At the r2SCAN level, the (011̄5) face of rhombohedral La₂AlRhO₆ in R3̄ (remark: may be polar) shows a surface energy of 1.72 J m-2.

At the r2SCAN level, the (310) surface of CaTh2Ge2 in P4/mbm shows a surface energy of 1.08 J m-2.

At the r²SCAN+rVV10 level, the (111) face of tetragonal Li₃Al₃Sb₄ in P4̄2m (remark: may be polar) shows a surface energy of 0.67 J m-2.

At the r2SCAN level, the (112) face of L10 TaIr shows a surface energy of 2.76 J m-2.